Computed values

When the reaction [Co(C6H5N3)(H2O)5]³⁺ ⇌ [Co(C6H5N3)(OH)(H2O)4]²⁺ + H⁺ in aqueous solution (ligand, in any protonation state: benzotriazole) is calculated with PBE0-D3(BJ)/SMD//B3LYP-D4 with no outer waters and a literature proton hydration energy (remark: the same calculation in ωB97M-V/SMD missed its lab check; the method's mean absolute error on like measurements is 4.1 log units), the pKa at 25 °C is -2.3.